DFT results

Compound	Symmetry	Case	Theory	Result	experimental value
SiC	#220	-	r2SCAN meta-GGA	density 3.27 g/cm³; energy above competing phases 548 meV/atom; cohesive energy 5.89 eV/atom	SiC (phase not stated): cohesive energy 1180 kJ/mol; SiC (α (mainly 6H), P63mc): density 3216 kg/m³ (ceramic, hot-pressed, Al-based sintering aid)
In5Te6 (indium telluride)	#12	(001) slab	r2SCAN+rVV10	surface energy 0.38 J/m²	-